Calculated properties

When C on O's site next to Mg on Hf's site in monoclinic HfO2 [P21/c] (charge +2, at a 3-fold site of O, C1 symmetry, local vibrational mode: the 3rd highest of 3) is calculated with RPBE at r²SCAN's lattice (remark: its lab check passed, but had no case like this; may lie within the host's longitudinal optical band), the wave number within the harmonic approximation is 808 cm⁻¹.

When the band of the torsion of OH bonded to Ga (mixed with the Ga-O stretch of OH2 bonded to Ga; the 3rd highest in wavenumber of 4 such; 2 modes per cell) on GaN(0001), with OH on three in four of the top Ga atoms and H2O on the rest (1.0 nm² cell) is calculated with rev-vdW-DF2 (remark: the slab has an unscreened polarization field), the intensity-weighted average harmonic wavenumber is 449 cm⁻¹.

When the band of the bend of OH bonded to Si (the lower in wavenumber of 2 such; one mode per cell) at the reacting site after the step O-SiHCl2* + H2O → O-SiHCl(OH)* + HCl (earlier: SiHCl3 binds at O-H and loses Cl as HCl) on amorphous SiO2 with a surface OH density of 4.1 nm⁻² (1.5 nm² surface cell) is calculated with rev-vdW-DF2 (remark: such values missed their lab check in r2SCAN+rVV10; one small patch, and a learned potential made the glass; the product may have lower forms), the wave number (harmonic) is 1095 cm⁻¹.

We ran RPBE at r²SCAN's lattice on S on C's site next to interstitial H in 4H-SiC [P63mc] (4H polytype, charge +1, Cs symmetry, local vibrational mode: the 2nd highest of 3) and found that its wave number within the harmonic approximation is 1403 cm⁻¹.